First-principles data

| Compound | Case | Theory | Remark | Result |
|---|---|---|---|---|
| gas-phase dissociative ionization e⁻ + AlMe(OAc) → Al(OAc) + CH3⁺ + 2 e⁻ | - | B2GP-PLYP-D3(BJ)//ωB97X-D3(BJ) | not checked against measurements | thermochemical threshold at 0 K 11.62 eV |
| C2H5(ads) on Ir(111) | 1.03 nm² cell | rev-vdW-DF2 | - | ΔEf per adsorbate at 1.0 nm^-2 vs. CH4(g) and H2(g), mean 0.78 eV; ΔEf per adsorbate at 1.9 nm^-2 vs. CH4(g) and H2(g), mean 0.78 eV; ΔEf per adsorbate at 2.9 nm^-2 vs. CH4(g) and H2(g), mean 0.77 eV; ΔEf per adsorbate at 3.9 nm^-2 vs. CH4(g) and H2(g), mean 0.77 eV; ΔEf per adsorbate at 4.8 nm^-2 vs. CH4(g) and H2(g), mean 0.85 eV; ΔEf per adsorbate at 5.8 nm^-2 vs. CH4(g) and H2(g), mean 0.94 eV |
| wurtzite AlN with Lu on 8.33% of the cation sites | (0001) film at -1% biaxial strain, one quasi-random Al44Lu4N48 cell | r2SCAN | not checked against measurements | longitudinal sound velocity v33^D 9.57 km/s |
| SiHMe3 adsorbed on bare monoclinic HfO2(-111) | coverage 0.76 per nm², intact | rev-vdW-DF2//r²SCAN+rVV10 | not checked against measurements | adsorption energy (negative if bound) -0.75 eV |
| diamond-cubic germanium | hydrogen at an interstitial site, net spin 0 μB at charge +1 and 1 μB at charge 0 | HISS | one charge is never the lowest (negative U); such values missed their lab check | FWHM at 0 K of the luminescence from electron capture by a centre of charge +1 0.06 eV; emission bandwidth at 0 K for hole capture by a center of charge 0 0.08 eV |
| V_N near the Si3N4/GaN interface on the polar faces of GaN | 1.5 Å into the amorphous Si3N4 from interface 1, the Ga face, (0001), of GaN against Si3N4, at a site bonded to 1 Ga + 2 Si | HSE06 | one site in one model; the defect moves or rebonds away from this site | M_tot (spin) for charge state 0 1 μB; minimum Si–Si distance across the vacancy (q = 0) 2.44 Å; maximum Hirshfeld spin moment on a single atom (Ga), charge state 0 0.42 μB |
| Cu(111) (clean surface) | inhibitor layer of 1-hexene (bound by BuCHCH2 → C6H11* + ½ H2), 1.48 nm² cell | r²SCAN+rVV10 | this method missed its lab check on layers' densities and losses | reaction energy per molecule for raising the grafting density from 0 to 0.7 nm⁻² -0.36 eV; reaction energy per molecule for raising the grafting density from 0.7 to 1.3 nm⁻² -0.36 eV; reaction energy per molecule for raising the grafting density from 1.3 to 2 nm⁻² -0.31 eV |
| N_S in free-standing monolayer 2H-MoS2 | - | HSE06 | such sites, shapes and spins missed their lab check | overall spin moment when the charge is -1 0.0 μB; nearest-neighbor N–Mo distance in charge state -1 2.00 Å; Bader charge of the N atom in charge state -1 -1.18 e |
| gas-phase dissociation PtCp(OH)⁻ (rearranged) → Pt(OH) + Cp⁻ | - | ωB97M-V//ωB97X-D3(BJ) | not checked against measurements | dissociation energy at 0 K 3.10 eV |
| the gas-phase ligand exchange Cu(Me-amd) + AlH3 → CuH + AlH2(Me-amd) | Me-amd: N,N'-dimethylacetamidinate | ωB97M-V//ωB97X-D3(BJ) | not checked against measurements | H(TS) − ΣH(isolated starting reactants) at 298 K for step 2 of 2 on the singlet path -222.2 kJ/mol |
| gas-phase dissociative electron attachment e⁻ + GaMe2(NSi2H6) → GaMe(NSi2H6) + CH3⁻ | - | CCSD(T)//ωB97X-D3(BJ) | not checked against measurements | thermochemical threshold at 0 K 3.23 eV |
| amorphous Al2O3 with 7.2 OH per nm², carrying the product of MoF6 → MoF5* + F* (with one of the surface's O pulled off it and onto the Mo in the product's settled form, so that the unit has no bond to the surface) | reaction MoOF5* + H2 → MoHF5(OH)*, 1.11 nm² cell, gas at 10 Pa | transition-state theory on ωB97M-V//r²SCAN+rVV10 | not checked against measurements; one patch of a glass that a learned potential made; the precursor's own reaction is doubtful; the product can fall back, so it assumes a further step that takes 1 s; the slab has a lower form; with estimated vibrations | log₁₀ of the net reaction rate per surface site (s⁻¹) at 150 °C, side reactions ignored -27.0; log₁₀ of the net reaction rate per surface site (s⁻¹) at 250 °C, side reactions ignored -23.4; log₁₀ of the net reaction rate per surface site (s⁻¹) at 350 °C, side reactions ignored -21.5; log₁₀ of the net reaction rate per surface site (s⁻¹) at 450 °C, side reactions ignored -20.2 |